Simulation summary

Task: estimate the r2SCAN result for HoBi2O4I (P4/mmm) (300 K).
Answer: median mean free path of heat-carrying phonons 18 nm, median speed of heat-carrying phonons 1.9 km/s and median lifetime of the phonons responsible for heat conduction 11 ps

Q: What does r2SCAN give for ScO2 (C2/m) (at 300 K)?
A: The median mean free path of heat-carrying phonons is 27 nm, the median speed of heat-carrying phonons is 4.4 km/s and the median lifetime of the phonons responsible for heat conduction is 5.8 ps.